{"compound": "amorphous HfO2 with a surface fluorine density of 6.7 nm⁻²", "system": "C atom (bonded to H and 2 C; one of 3 alike) of intact adsorbed pyridine, at a coverage of 0.84/nm²", "method": "r2SCAN ΔSCF on r2SCAN+rVV10 geometries", "remark": "not checked against measurements; one small patch, and a learned potential made the glass; the surface is metastable, as it has a lower form", "core-level C 1s binding-energy shift relative to C bonded to H and 2 C in gaseous pyridine, a mean over 3 such atoms [eV]": 0.09, "initial-state part of the C 1s shift (relative to C bonded to H and 2 C in gaseous pyridine, a mean over 3 such atoms) [eV]": 1.26, "final-state (screening) part of the C 1s shift (relative to C bonded to H and 2 C in gaseous pyridine, a mean over 3 such atoms) [eV]": -1.17}
{"compound": "α-cristobalite SiO2(101) with a surface OCH3 density of 4.9 nm⁻²", "system": "C atom (in C2H6N; bonded to 3 H and N; one of 2 alike) of reacted SiMe3(NMe2) (split into C3H9Si (on O) and C3H9N (with CH3 from the slab, with no bond to the surface)), at a coverage of 0.61/nm²", "method": "HSE06 ΔSCF on r2SCAN+rVV10 geometries", "remark": "not checked against measurements; other products may be lower", "C 1s CLS (reference: C bonded to 3 H and 1 N in gaseous TMSDMA) [eV]": -1.01}
{"compound": "pristine monoclinic ZrO2(-111)", "system": "C atom (bonded to 3 H and O) of intact adsorbed SiMe3(OMe), at a coverage of 0.75/nm²", "method": "r2SCAN ΔSCF on r2SCAN+rVV10 geometries", "remark": "not checked against measurements; at best metastable, as a reacted form is lower", "C 1s core-level shift referenced to C with 3 H neighbours and one O neighbour in SiMe3(OMe) vapour [eV]": -0.23, "initial-state part of the C 1s shift (relative to C bonded to 3 H and O in gaseous SiMe3(OMe)) [eV]": 1.08, "final-state (screening) part of the C 1s shift (relative to C bonded to 3 H and O in gaseous SiMe3(OMe)) [eV]": -1.31}
{"compound": "Si3N4(0001) (β phase, OH: 6.0 nm⁻², NH: 6.0 nm⁻²)", "system": "C atom (in C16H40N4Ta, which has no bond to the surface; bonded to 3 H and C; one of 9 alike) of reacted Ta(NtBu)(NEt2)3 (turned into C16H40N4Ta (with H from the slab, with no bond to the surface)), at a coverage of 0.67/nm²", "method": "PBEsol ΔSCF on r2SCAN+rVV10 geometries", "remark": "not checked against measurements; the surface is metastable, as it has a lower form; other products may be lower", "core-level C 1s binding-energy shift (relative to C bonded to 3 H and C in gaseous Ta(NtBu)(NEt2)3, a mean over 9 such atoms) [eV]": 0.86}